Simulation summary

crystal	space group	method	calculated band gap [eV]
Pt3YB2	P6/mmm	r2SCAN-L	0.00
Hf4CoAg	P4/mmm	r2SCAN+rVV10	0.00